| Compound | Space group | Functional | Remark | Ionic contribution to the Pockels coefficient r23 [pm/V] | Ionic contribution to the Pockels coefficient r42 [pm/V] | Ionic contribution to the Pockels coefficient r62 [pm/V] | Ionic contribution to the Pockels coefficient r11 [pm/V] | Ionic contribution to the Pockels coefficient r53 [pm/V] | Ionic contribution to the Pockels coefficient r21 [pm/V] |
|---|---|---|---|---|---|---|---|---|---|
| Ga₃SiCN₃ | Pm | r2SCAN | signs depend on the cell's orientation | -0.05 | 0.07 | -0.28 | 0.84 | -0.29 | -0.44 |